Calculated properties

At the DFT (r2SCAN) level, a (100) film of NiHfAs2 (about 10 Å thick (on the ordered crystal's own axes)) shows a mean density of states in a window of roughly ±0.2 eV centred on E_F of 0.649 states/eV per atom.

According to DFT (PBEsol), the Sc5S2 (110) surface in C2/c, #15 (11.0 Å film) has a mean density of states in a window of roughly ±0.2 eV centred on E_F of 1.152 states/eV per atom.

At the DFT (r2SCAN) level, the RhScAs (10-10) surface in P-62m, #189 (17.0 Å film) shows a mean density of states in a window of roughly ±0.2 eV centred on E_F of 0.649 states/eV per atom.

At the HISS level, a slab cut parallel to the (100) plane of RhHfSi (about 13 Å thick, with Nb for the outermost Hf) shows a mean density of states in a window of roughly ±0.2 eV centred on E_F of 0.290 states/eV per atom, a spin polarization ratio near the Fermi energy of 2.46 % and a maximum atom-resolved spin moment of 0.880 Bohr magnetons.

According to DFT (r2SCAN), Al2Zn2Mg in I4/mmm, #139 has a mean density of states in a window of roughly ±0.2 eV centred on E_F of 0.239 states/eV per atom.

According to DFT (r2SCAN), MoRu4Al3 in I4/mmm has a mean density of states in a window of roughly ±0.2 eV centred on E_F of 0.353 states/eV per atom.

According to DFT (LDA), Cu3Ca2 in P-3m1, #164 has a mean density of states in a window of roughly ±0.2 eV centred on E_F of 0.526 states/eV per atom.

According to MVS, a slab cut parallel to the (001) plane of Ni4Pt5 (about 8 Å thick ({210} on the underlying cubic axes)) has a mean density of states in a window of roughly ±0.2 eV centred on E_F of 1.374 states/eV per atom, a spin polarization ratio near the Fermi energy of -68.89 % and a maximum atom-resolved spin moment of 0.961 Bohr magnetons.